Calculated properties

At the DFT (r2SCAN) level, intermetallic LaAg6Zn2 [P4/mmm] shows a Vzz(La) of 2.02 ×10²¹ V/m², an asymmetry parameter of the electric field gradient at La of 0.00, a magnitude of the La quadrupole coupling constant of 10.1 MHz, a highest zero-field quadrupole resonance frequency of the La nuclei of 2.16 MHz, a Vzz(Zn) of -1.93 ×10²¹ V/m² and an asymmetry parameter of the electric field gradient at Zn of 0.00.
At the DFT (r2SCAN) level, RhPdZnAl [P4mm] shows a Vzz(Rh) of 0.95 ×10²¹ V/m², an asymmetry parameter of the electric field gradient at Rh of 0.00, a Vzz(Pd) of -2.51 ×10²¹ V/m², an asymmetry parameter of the electric field gradient at Pd of 0.00, a magnitude of the Pd quadrupole coupling constant of 40.0 MHz and a highest zero-field quadrupole resonance frequency of the Pd nuclei of 12.0 MHz.
According to DFT (r2SCAN), the lanthanum iron cobalt arsenide LaFeCoAs2 [I-4m2] has a Vzz(La) of -1.34 ×10²¹ V/m², an asymmetry parameter of the electric field gradient at La of 0.45, a magnitude of the La quadrupole coupling constant of 6.66 MHz, a highest zero-field quadrupole resonance frequency of the La nuclei of 1.40 MHz, a Vzz(Fe) of -3.63 ×10²¹ V/m² and an asymmetry parameter of the electric field gradient at Fe of 0.87.
At the DFT (r2SCAN) level, intermetallic Sr6CaMg5 [Cmmm] shows a Vzz(Ca) of 0.16 ×10²¹ V/m², an asymmetry parameter of the electric field gradient at Ca of 0.44, a magnitude of the Ca quadrupole coupling constant of 0.155 MHz and a highest zero-field quadrupole resonance frequency of the Ca nuclei of 0.033 MHz.
According to r2SCAN+rVV10, the bismuth tin selenide Bi3SnSe6 [P21/m] has a Vzz(Sn) of 2.27 ×10²¹ V/m² and an asymmetry parameter of the electric field gradient at Sn of 0.48.
According to DFT (r2SCAN), MgZr5Zn6 [Immm] has a Vzz(Mg) of -0.51 ×10²¹ V/m², an asymmetry parameter of the electric field gradient at Mg of 0.37, a magnitude of the Mg quadrupole coupling constant of 2.46 MHz and a highest zero-field quadrupole resonance frequency of the Mg nuclei of 0.719 MHz.
According to DFT (r2SCAN), La2Mg4FeRh [Amm2] has a Vzz(Fe) of 8.58 ×10²¹ V/m², an asymmetry parameter of the electric field gradient at Fe of 0.71, a Vzz(Rh) of 13.7 ×10²¹ V/m² and an asymmetry parameter of the electric field gradient at Rh of 0.34.
At the DFT (r2SCAN) level, Nb3Ru5B2 [P4/mbm] shows a Vzz(B) of -0.13 ×10²¹ V/m², an asymmetry parameter of the electric field gradient at B of 0.54, a magnitude of the B quadrupole coupling constant of 0.131 MHz and a highest zero-field quadrupole resonance frequency of the B nuclei of 0.068 MHz.
At the DFT (r2SCAN) level, MgRhBi2 [P-3m1] shows a Vzz(Bi) of 11.0 ×10²¹ V/m², an asymmetry parameter of the electric field gradient at Bi of 0.00, a magnitude of the Bi quadrupole coupling constant of 112 MHz and a highest zero-field quadrupole resonance frequency of the Bi nuclei of 18.7 MHz.
According to DFT (r2SCAN), Mg17AgAl11 [Cm] has a Vzz(Ag) of 1.57 ×10²¹ V/m² and an asymmetry parameter of the electric field gradient at Ag of 0.54.
At the r2SCAN+U level, H2MnO8Se2 [P21/c] shows a Vzz(Mn) of -1.37 ×10²¹ V/m², an asymmetry parameter of the electric field gradient at Mn of 0.48, a magnitude of the Mn quadrupole coupling constant of 10.9 MHz and a highest zero-field quadrupole resonance frequency of the Mn nuclei of 3.14 MHz.
According to DFT (r2SCAN), LaO8RbS2 [P2/c] has a Vzz(Rb) of -3.15 ×10²¹ V/m², an asymmetry parameter of the electric field gradient at Rb of 0.71, a magnitude of the Rb quadrupole coupling constant of 10.2 MHz, a highest zero-field quadrupole resonance frequency of the Rb nuclei of 5.50 MHz, a Vzz(La) of -6.87 ×10²¹ V/m² and an asymmetry parameter of the electric field gradient at La of 0.71.
According to DFT (r2SCAN), the hafnium zinc germanide HfZn2Ge2 [Cmcm] has a Vzz(Hf) of 2.03 ×10²¹ V/m², an asymmetry parameter of the electric field gradient at Hf of 0.05, a magnitude of the Hf quadrupole coupling constant of 165 MHz and a highest zero-field quadrupole resonance frequency of the Hf nuclei of 35.4 MHz.
At the DFT (r2SCAN) level, the yttrium copper indium germanide Y3CuIn3Ge2 [P-62m] shows a Vzz(Y) of 1.99 ×10²¹ V/m², an asymmetry parameter of the electric field gradient at Y of 0.10, a Vzz(Cu) of -2.09 ×10²¹ V/m², an asymmetry parameter of the electric field gradient at Cu of 0.00, a magnitude of the Cu quadrupole coupling constant of 11.1 MHz and a highest zero-field quadrupole resonance frequency of the Cu nuclei of 5.56 MHz.
According to DFT (r2SCAN), the scandium silver germanide Sc3Ag4Ge4 [Immm] has a Vzz(Ag) of -2.93 ×10²¹ V/m² and an asymmetry parameter of the electric field gradient at Ag of 0.28.
According to r2SCAN+rVV10, BiClPo [P3m1] has a Vzz(Cl) of 0.30 ×10²¹ V/m², an asymmetry parameter of the electric field gradient at Cl of 0.00, a magnitude of the Cl quadrupole coupling constant of 0.596 MHz and a highest zero-field quadrupole resonance frequency of the Cl nuclei of 0.298 MHz.
At the DFT (r2SCAN) level, double perovskite GeLa2MgO6 shows a Vzz(O) of 4.77 ×10²¹ V/m², an asymmetry parameter of the electric field gradient at O of 0.30, a magnitude of the O quadrupole coupling constant of 2.95 MHz and a highest zero-field quadrupole resonance frequency of the O nuclei of 0.870 MHz.
At the DFT (r2SCAN) level, the potassium silver oxide KAg3O2 [Ibam] shows a Vzz(K) of 1.46 ×10²¹ V/m², an asymmetry parameter of the electric field gradient at K of 0.43, a magnitude of the K quadrupole coupling constant of 2.14 MHz, a highest zero-field quadrupole resonance frequency of the K nuclei of 1.10 MHz, a Vzz(O) of -5.91 ×10²¹ V/m² and an asymmetry parameter of the electric field gradient at O of 0.77.
According to DFT (r2SCAN), IMg2NaO6 [Pnnm] has a Vzz(Na) of -3.84 ×10²¹ V/m², an asymmetry parameter of the electric field gradient at Na of 0.15, a magnitude of the Na quadrupole coupling constant of 9.67 MHz, a highest zero-field quadrupole resonance frequency of the Na nuclei of 4.85 MHz, a Vzz(Mg) of -0.94 ×10²¹ V/m² and an asymmetry parameter of the electric field gradient at Mg of 0.22.
At the DFT (r2SCAN) level, BaErF5 [C2/c] shows a Vzz(Ba) of 5.45 ×10²¹ V/m², an asymmetry parameter of the electric field gradient at Ba of 0.82, a magnitude of the Ba quadrupole coupling constant of 31.1 MHz and a highest zero-field quadrupole resonance frequency of the Ba nuclei of 17.2 MHz.
At the r2SCAN+U level, the lanthanum molybdenum oxide La3MoO7 [Cmcm] shows a Vzz(Mo) of -9.66 ×10²¹ V/m², an asymmetry parameter of the electric field gradient at Mo of 0.31, a magnitude of the Mo quadrupole coupling constant of 5.14 MHz and a highest zero-field quadrupole resonance frequency of the Mo nuclei of 1.51 MHz.
According to DFT (r2SCAN), LaNi2Rh [R-3m] has a Vzz(Ni) of 3.13 ×10²¹ V/m², an asymmetry parameter of the electric field gradient at Ni of 0.57, a magnitude of the Ni quadrupole coupling constant of 12.3 MHz and a highest zero-field quadrupole resonance frequency of the Ni nuclei of 6.46 MHz.
At the r2SCAN+rVV10 level, the rubidium indium actinium chloride RbIn2AcCl6 [R3] shows a Vzz(Rb) of 3.17 ×10²¹ V/m², an asymmetry parameter of the electric field gradient at Rb of 0.00, a magnitude of the Rb quadrupole coupling constant of 10.2 MHz, a highest zero-field quadrupole resonance frequency of the Rb nuclei of 5.12 MHz, a Vzz(Ac) of 16.6 ×10²¹ V/m² and an asymmetry parameter of the electric field gradient at Ac of 0.00.
According to DFT (r2SCAN), the chromium palladium telluride CrPd9Te2 [P4/mmm] has a Vzz(Cr) of -0.64 ×10²¹ V/m², an asymmetry parameter of the electric field gradient at Cr of 0.00, a magnitude of the Cr quadrupole coupling constant of 2.32 MHz, a highest zero-field quadrupole resonance frequency of the Cr nuclei of 1.16 MHz, a Vzz(Te) of 4.12 ×10²¹ V/m² and an asymmetry parameter of the electric field gradient at Te of 0.00.